DFT results

With r2SCAN meta-GGA, we obtain for Ge substituting for Ti in corundum-type Ti2O3 in R-3c (1 in 16) a cell length a of 5.120 angstrom, a length of lattice vector c of 13.80 angstrom, a ⟨d⟩ from the doped site to its 6 NNs of 2.197 angstrom and a relative change in volume per atom of 1.257 %.